DFT results

Hf0.5Zr0.5O2 (polar orthorhombic Pca2₁) doped with Mg on 3.12% of the cation sublattice and charge-balanced by vacancies on 1.56% of O sites ((111) film at -3% biaxial strain, one quasi-random Zr16Hf15MgO63 cell) was studied in r²SCAN+rVV10, where its effective coordination number of Mg equals 5.5, its mean bond length of Mg equals 2.067 Å, its effective coordination number of Hf equals 6.7, its mean bond length of Hf equals 2.106 Å, its effective coordination number of Zr equals 6.7 and its mean bond length of Zr equals 2.123 Å.
polar orthorhombic (Pca21) ZrO2 with Mg on 3.12% of the cation sites and compensating vacancies on 1.56% of the O sites ((001) film at +1% biaxial strain, one quasi-random Zr31MgO63 cell) was studied in r²SCAN+rVV10, where its effective coordination number of Mg equals 5.3, its mean bond length of Mg equals 2.101 Å, its effective coordination number of Zr equals 6.6, its mean bond length of Zr equals 2.149 Å, its effective coordination number of O equals 3.4 and its mean bond length of O equals 2.147 Å.